DFT results

formula  space group  theory  calculated band gap [eV]
triclinic K₂Np₃O₁₄Se₂  #2  HSE06  3.4